Relaxed structures from a DFT study of interstitial C near the interface of nitrided SiO2 on the polar faces of 4H-SiC

They can include metastable forms and reference structures, such as a clean host or a free molecule. Learned potentials proposed many of the starting structures, and made any amorphous part.

A periodic cell (C167H6N26O124Si244, charge -1, net moment 1 μB), relaxed in HSE06:
567
Lattice="10.6704 11.089 0 -11.524 11.089 0 -0.4669 -0.38 26.8402" pbc="T T T"
C -3.529 11.784 0.565
C 7.577 11.799 0.561
C 0.239 7.942 0.7
C 1.61 13.143 0.741
C -9.483 13.154 0.739
C 2.869 18.379 0.709
C -0.223 19.033 0.698
C -0.951 2.954 0.822
C -4.757 6.52 0.769
C 3.349 7.288 0.802
C -1.391 14.025 0.828
C -5.194 17.616 0.801
C 1.231 5.067 0.891
N -2.709 8.785 0.913
N 8.38 8.788 0.921
N -5.684 9.564 0.898
N 5.417 9.567 0.92
N -0.538 10.966 0.924
N 10.553 10.972 0.926
C 0.792 16.145 0.889
N -1.84 5.824 1.029
N -8.639 10.25 0.969
N 2.478 10.246 0.958
N -6.509 12.467 0.956
N 4.593 12.47 0.955
N -4.418 14.696 1.003
N 6.679 14.701 0.999
N -7.313 15.375 1.004
N 3.774 15.374 0.999
N -2.271 16.912 1.038
Si 4.973 7.836 1.337
Si -6.064 7.855 1.312
Si 2.084 8.485 1.296
Si -1.022 9.277 1.312
Si -3.981 10.003 1.279
Si 7.099 10.001 1.286
Si -1.781 12.214 1.33
Si 9.315 12.232 1.328
Si 1.569 19.639 1.346
Si -1.477 20.378 1.323
Si 2.977 5.606 1.399
Si -3.038 7.076 1.42
Si 4.152 10.746 1.387
Si -6.95 10.763 1.39
Si -9.938 11.418 1.384
Si 1.177 11.389 1.382
Si -4.836 12.994 1.376
Si 6.264 12.993 1.373
Si -7.752 13.698 1.39
Si 3.344 13.673 1.387
Si 0.345 14.416 1.448
Si 2.524 16.603 1.447
Si -3.485 18.166 1.43
Si 0.785 3.349 1.45
Si -2.309 4.142 1.456
Si -0.139 6.254 1.482
Si -2.746 15.225 1.461
Si -5.679 15.873 1.462
Si 5.424 15.867 1.458
Si -0.586 17.337 1.49
C -6.099 7.773 3.221
C 1.998 8.508 3.243
C -0.963 9.237 3.226
C -3.961 10.028 3.204
C 7.145 10.034 3.215
C -1.833 12.219 3.232
C 9.269 12.228 3.232
C 1.571 19.585 3.244
C -1.39 20.329 3.232
C 0.758 3.336 3.315
C -2.256 4.09 3.321
C 2.894 5.556 3.31
C -0.109 6.289 3.335
C -3.112 7.056 3.295
C 5.034 7.79 3.269
C -6.949 10.733 3.273
C 4.152 10.736 3.277
C -9.937 11.469 3.272
C 1.161 11.465 3.27
C -4.806 12.945 3.265
C 6.294 12.946 3.263
C -7.803 13.68 3.284
C 3.293 13.68 3.28
C 0.325 14.421 3.313
C -2.686 15.177 3.325
C -5.659 15.92 3.329
C 5.436 15.918 3.321
C 2.462 16.653 3.313
C -0.539 17.377 3.339
C -3.534 18.148 3.306
Si 0.31 1.611 3.899
Si 2.468 3.844 3.925
Si -0.537 4.566 3.934
Si -3.532 5.329 3.934
Si 4.587 6.076 3.919
Si 1.614 6.794 3.907
Si -1.395 7.537 3.913
Si -4.391 8.297 3.873
Si 6.711 8.303 3.895
Si -7.383 9.006 3.878
Si 3.717 8.999 3.879
Si 0.739 9.728 3.881
Si -2.248 10.482 3.856
Si 8.846 10.492 3.862
Si -5.24 11.23 3.893
Si 5.857 11.227 3.895
Si -8.229 11.963 3.908
Si 2.869 11.953 3.905
Si -0.117 12.688 3.896
Si -3.11 13.44 3.904
Si 7.99 13.444 3.903
Si -6.091 14.185 3.914
Si 5.008 14.176 3.911
Si 2.033 14.916 3.926
Si -0.971 15.649 3.937
Si -3.963 16.422 3.94
Si 4.162 17.151 3.919
Si 1.169 17.876 3.921
Si -1.829 18.628 3.921
Si 0.302 20.829 3.887
C 0.306 1.607 5.791
C 2.453 3.832 5.813
C -0.542 4.569 5.814
C -3.535 5.324 5.813
C 4.587 6.063 5.812
C 1.594 6.792 5.808
C -1.405 7.537 5.801
C -4.399 8.282 5.78
C 6.711 8.287 5.802
C -7.383 9.003 5.785
C 3.716 9.007 5.793
C 0.729 9.737 5.785
C -2.257 10.478 5.763
C 8.845 10.482 5.769
C -5.244 11.226 5.794
C 5.856 11.227 5.798
C -8.229 11.962 5.801
C 2.868 11.962 5.8
C -0.122 12.695 5.788
C -3.107 13.439 5.796
C 7.992 13.44 5.796
C -6.086 14.182 5.804
C 5.011 14.181 5.799
C 2.025 14.923 5.808
C -0.97 15.658 5.816
C -3.961 16.416 5.821
C 4.158 17.151 5.804
C 1.166 17.88 5.81
C -1.829 18.627 5.808
C 0.306 20.825 5.785
Si 0.744 3.336 6.413
Si -2.257 4.084 6.409
Si 2.882 5.565 6.417
Si -0.119 6.305 6.409
Si -3.112 7.05 6.419
Si -6.099 7.783 6.421
Si 5.001 7.786 6.423
Si 2.013 8.513 6.423
Si -0.973 9.257 6.412
Si -3.964 9.998 6.409
Si 7.137 10 6.418
Si -6.952 10.729 6.418
Si 4.146 10.726 6.418
Si -9.937 11.459 6.404
Si 1.159 11.456 6.4
Si -1.83 12.196 6.396
Si 9.27 12.199 6.4
Si -4.814 12.949 6.421
Si 6.286 12.947 6.421
Si -7.792 13.69 6.417
Si 3.306 13.686 6.414
Si 0.313 14.422 6.412
Si -2.688 15.173 6.411
Si -5.669 15.915 6.428
Si 5.431 15.911 6.424
Si 2.454 16.651 6.419
Si -0.55 17.393 6.416
Si -3.538 18.141 6.431
Si 1.585 19.602 6.428
Si -1.401 20.348 6.418
C -1.404 1.103 8.281
C 0.739 3.336 8.298
C -2.267 4.088 8.282
C -5.247 4.82 8.312
C 2.881 5.562 8.3
C -0.13 6.308 8.289
C -3.114 7.044 8.313
C -6.103 7.777 8.313
C 4.996 7.778 8.319
C -9.09 8.51 8.327
C 2.008 8.51 8.326
C -0.976 9.259 8.308
C -3.969 9.993 8.304
C 7.132 9.997 8.313
C -6.956 10.725 8.316
C 4.143 10.727 8.317
C -9.937 11.452 8.286
C 1.16 11.453 8.282
C -1.832 12.191 8.275
C -4.816 12.95 8.312
C 6.283 12.951 8.312
C -7.788 13.691 8.298
C 3.31 13.691 8.293
C 0.312 14.424 8.294
C -2.694 15.177 8.284
C -5.673 15.91 8.319
C 2.454 16.65 8.297
C -0.557 17.397 8.293
C -3.538 18.133 8.324
C -1.401 20.349 8.314
Si -1.001 2.837 8.866
Si -3.963 3.592 8.933
Si 1.167 5.096 8.888
Si -1.826 5.804 8.928
Si -4.823 6.545 8.94
Si 0.295 8.021 8.947
Si -2.682 8.771 8.935
Si -5.675 9.494 8.945
Si 5.423 9.494 8.948
Si -11.637 10.983 8.938
Si -0.54 10.982 8.93
Si -3.535 11.716 8.931
Si 7.563 11.718 8.937
Si -6.525 12.453 8.94
Si 4.574 12.454 8.938
Si -9.486 13.166 8.889
Si 1.611 13.165 8.884
Si -1.43 13.924 8.863
Si -4.391 14.681 8.936
Si -7.378 15.416 8.949
Si 3.72 15.414 8.945
Si 0.739 16.183 8.887
Si -2.254 16.892 8.934
Si -5.25 17.635 8.947
Si -3.108 19.861 8.944
Si -7.808 7.278 8.956
Si 3.291 7.279 8.956
Si -8.666 10.234 8.957
Si 2.433 10.233 8.952
Si -0.133 19.11 8.954
C -1.012 2.833 10.715
C 1.165 5.106 10.75
C 1.619 13.154 10.744
C -1.44 13.922 10.711
C 0.738 16.195 10.748
C -3.958 3.597 10.828
C -1.826 5.799 10.829
C -4.824 6.543 10.835
C -2.684 8.778 10.827
C -5.685 9.481 10.845
C 5.415 9.482 10.85
C -11.632 10.99 10.846
C -0.536 10.991 10.835
C -3.536 11.72 10.828
C 7.563 11.722 10.834
C -6.532 12.451 10.836
C 4.566 12.454 10.833
C -9.478 13.152 10.751
C -4.386 14.685 10.83
C -2.253 16.887 10.835
C -5.249 17.633 10.843
C -3.108 19.867 10.839
C -7.819 7.268 10.862
C 3.28 7.269 10.864
C 0.278 8.016 10.856
C -8.675 10.225 10.87
C 2.423 10.228 10.864
C -7.378 15.415 10.858
C 3.72 15.415 10.852
C -0.149 19.104 10.863
Si 0.733 3.333 11.14
Si 0.305 14.421 11.135
Si -1.388 1.143 11.436
Si -2.231 4.063 11.432
Si -3.109 7.046 11.424
Si -3.979 9.997 11.446
Si -1.815 12.231 11.428
Si -4.825 12.96 11.435
Si 6.273 12.962 11.435
Si -2.66 15.151 11.433
Si -3.534 18.135 11.435
Si -5.234 4.82 11.47
Si 2.843 5.539 11.486
Si -0.122 6.275 11.481
Si -6.113 7.749 11.488
Si 4.984 7.75 11.493
Si -9.115 8.491 11.487
Si 1.983 8.495 11.48
Si -0.981 9.279 11.465
Si 7.12 9.999 11.453
Si -6.959 10.722 11.462
Si 4.139 10.724 11.457
Si -9.934 11.481 11.507
Si 1.162 11.482 11.495
Si -7.82 13.687 11.461
Si 3.277 13.688 11.454
Si -5.661 15.91 11.475
Si 2.416 16.626 11.483
Si -0.55 17.362 11.484
Si -1.405 20.368 11.48
C 0.732 3.325 12.864
C 0.303 14.415 12.859
C -1.371 1.17 13.335
C -3.104 7.056 13.287
C -3.991 10.007 13.331
C 7.107 10.009 13.339
C 4.132 10.71 13.347
C -1.8 12.259 13.326
C -4.843 12.971 13.303
C 6.254 12.973 13.303
C -3.529 18.146 13.3
C -2.197 4.05 13.351
C -5.198 4.829 13.382
C 2.819 5.501 13.424
C -0.133 6.25 13.433
C -6.133 7.718 13.409
C 4.963 7.72 13.418
C -9.136 8.475 13.375
C 1.96 8.485 13.365
C -0.992 9.311 13.372
C -6.965 10.705 13.354
C -7.839 13.699 13.371
C 3.257 13.7 13.362
C -2.626 15.137 13.352
C -5.623 15.919 13.389
C 2.392 16.585 13.418
C -0.564 17.334 13.434
C -1.413 20.398 13.394
C -9.934 11.501 13.502
C 1.16 11.505 13.483
Si 0.356 1.839 13.891
Si -2.694 2.358 13.917
Si 2.207 3.735 13.879
Si -0.376 4.381 13.889
Si -3.441 5.33 13.908
Si -1.427 7.581 13.939
Si -7.42 8.974 13.929
Si 3.675 8.982 13.926
Si -2.298 10.553 13.931
Si 8.799 10.554 13.945
Si -5.271 11.247 13.933
Si 5.824 11.25 13.935
Si -0.073 12.927 13.881
Si -3.12 13.444 13.914
Si 1.779 14.821 13.873
Si -0.806 15.467 13.886
Si -3.867 16.418 13.917
Si -6.552 5.958 14.042
Si -4.402 8.261 13.957
Si 6.695 8.263 13.966
Si -8.19 11.976 14.008
Si 2.903 11.976 13.993
Si -6.105 14.216 13.983
Si 4.99 14.216 13.979
Si -1.851 18.666 13.957
Si 4.545 5.958 14.052
Si 1.56 6.734 14.069
Si -10.379 9.734 14.079
Si 0.707 9.744 14.055
Si 1.128 17.805 14.074
C 0.731 3.302 15.177
C 0.303 14.386 15.172
H -4.388 8.258 15.437
H 6.712 8.261 15.446
O -3.167 5.458 15.522
O 3.462 8.947 15.548
O -3.588 16.54 15.533
O -2.716 2.195 15.556
N -1.616 7.781 15.648
O -7.623 8.913 15.552
O -2.545 10.739 15.566
O 8.543 10.745 15.579
O -7.873 12.061 15.63
O 3.207 12.062 15.616
O -3.133 13.278 15.553
O 4.536 5.664 15.692
N -5.219 11.498 15.673
N 5.866 11.504 15.676
N -6.142 14.195 15.745
N 4.941 14.196 15.741
O 4.109 16.76 15.681
N -2.023 18.853 15.671
N 1.615 6.805 15.845
N 0.709 9.434 15.801
N 0.314 20.487 15.829
N 1.177 17.843 15.851
Si -3.601 11.844 16.174
Si 7.484 11.85 16.181
H 0.715 3.276 16.265
Si -8.969 8.382 16.286
Si 2.103 8.447 16.277
Si -6.452 12.557 16.28
Si 4.624 12.557 16.274
H 0.289 14.355 16.259
Si -2.132 6.326 16.409
Si -2.559 17.405 16.431
O -0.76 5.451 16.662
Si -0.65 8.78 16.675
Si -6.522 15.577 16.732
Si 4.575 15.585 16.721
O -1.197 16.521 16.707
Si -1.048 19.842 16.703
Si 0.584 6.265 17.144
Si 0.16 17.317 17.181
O -4.996 5.193 17.699
O -2.894 6.769 17.734
O 0.001 7.687 17.695
O -5.432 16.274 17.723
O -3.333 17.861 17.745
O -0.397 18.752 17.726
O -8.477 8.27 17.803
O 2.541 8.452 17.808
O -1.373 9.673 17.814
O -3.625 11.961 17.752
O 7.461 11.971 17.758
O -7.611 14.99 17.827
O 3.492 15.019 17.829
O -1.774 20.74 17.836
O -6.568 12.608 17.898
O 4.467 12.603 17.888
Si -4.254 6.381 18.497
Si -4.671 17.443 18.535
O 1.12 5.669 18.57
O -5.161 7.714 18.646
O 0.679 16.702 18.617
O 5.94 7.676 18.736
O -0.198 11.74 18.736
Si -7.523 13.64 18.735
Si 3.531 13.656 18.717
O 0.284 0.594 18.82
O 2.036 13.068 18.834
O -8.975 12.962 18.881
O -9.055 10.308 19.227
Si -1.131 10.484 19.183
Si -3.944 11.475 19.248
Si -1.533 21.529 19.222
Si -8.634 8.759 19.318
Si 2.412 8.867 19.347
O 6.006 10.336 19.3
O -5.116 10.351 19.301
Si 7.166 11.472 19.254
O 2.016 10.435 19.377
Si -9.771 11.725 19.497
Si 1.234 11.852 19.487
Si -5.585 8.845 19.725
Si 5.491 8.854 19.755
O -2.567 10.841 19.756
O 8.555 10.858 19.755
O -3.734 5.891 19.934
O -4.103 16.906 19.939
O 0.251 3.155 20.019
Si 0.609 6.381 19.976
O -7.171 8.744 19.988
O 3.897 8.79 19.966
Si 0.223 17.42 20.043
O -1.033 6.22 20.053
O 1.373 7.837 20.067
O -4.162 12.812 20.118
O 6.917 12.805 20.126
O 0.991 18.87 20.086
O 4.087 13.803 20.216
O -6.964 13.86 20.224
O -1.414 17.284 20.161
O -0.41 9.882 20.541
O -0.846 20.879 20.579
Si -2.367 5.558 20.728
O -2.338 3.928 20.831
O -2.632 14.946 20.82
Si -2.755 16.575 20.771
C 0.181 3.063 21.137
O -4.887 8.47 21.123
O -9.978 11.816 21.114
O 0.902 12.072 21.068
O 6.142 8.521 21.186
Si -3.294 2.716 21.323
O 1.065 5.608 21.321
Si -3.661 13.791 21.316
O 0.731 16.718 21.419
Si -6.439 13.716 21.744
Si 4.591 13.658 21.74
Si -10.887 10.659 21.824
Si 0.168 10.796 21.778
O -5.023 14.497 21.851
O 5.994 14.452 21.877
O 7.687 10.398 22.142
O -2.526 6.161 22.206
O -3.485 10.402 22.152
O 4.927 12.138 22.207
O -6.105 12.191 22.189
O -3.025 17.107 22.26
O -2.541 1.86 22.475
Si -4.499 9.205 22.493
Si 6.658 9.228 22.525
O -2.966 12.929 22.496
O -0.554 0.184 22.707
O 1.264 10.091 22.723
O -1.028 11.231 22.743
O 3.446 14.184 22.729
O -7.558 14.245 22.758
Si 1.294 5.769 22.91
O -9.905 9.885 22.854
Si -2.591 11.435 22.997
Si 8.55 11.467 22.98
Si 0.82 16.869 23.024
O 2.462 6.841 23.077
O -5.783 9.826 23.238
O -3.792 8.149 23.442
O 7.374 8.125 23.406
O 5.462 9.877 23.387
O 1.801 4.372 23.511
Si -3.345 6.614 23.504
Si -3.853 17.645 23.523
O 1.864 18.016 23.464
Si -6.258 11.33 23.551
Si 4.868 11.352 23.625
O 1.37 15.478 23.601
O -4.652 5.681 23.708
O -0.014 6.2 23.744
O -5.225 16.819 23.725
Si 3.316 7.996 23.789
O -0.574 17.213 23.752
O -7.823 11.286 23.86
Si 3.146 3.679 24.04
O 3.329 11.243 24.021
Si 2.724 14.747 24.049
Si -9.083 10.346 24.182
Si 1.983 10.368 24.158
O 8.194 11.153 24.543
O -6.525 7.284 24.624
O -2.927 11.102 24.559
O 4.45 7.32 24.712
O 2.356 8.916 24.748
O 3.791 15.74 24.748
O 4.119 4.689 24.825
Si -5.798 5.847 24.825
O -2.394 6.574 24.785
Si -8.112 7.513 24.79
O -5.398 11.94 24.802
O 5.727 12.054 24.819
O -2.935 17.58 24.833
Si 5.178 5.898 24.888
O -8.526 9.048 24.94
O -8.899 13.619 25.049
Si -0.907 6.081 25.092
O 1.05 11.222 25.146
O 2.206 13.617 25.08
Si -1.436 17.131 25.123
O -0.047 2.163 25.238
O -10.015 11.217 25.16
O -0.483 13.254 25.241
O -2.797 2.403 25.371
O -1.076 4.494 25.445
O -3.251 13.441 25.374
Si -3.931 11.945 25.531
Si 7.198 11.997 25.531
O -1.55 15.55 25.493
Si 1.426 1.655 25.706
Si 0.989 12.739 25.713
Si -1.335 2.945 25.846
Si -1.794 13.994 25.855
O -0.236 7.133 26.146
O 2.14 17.795 26.141
O -0.746 18.225 26.142
O -5.009 5.89 26.223
O -5.489 17.022 26.242
H 0.793 4.691 26.641
H 0.361 15.772 26.64
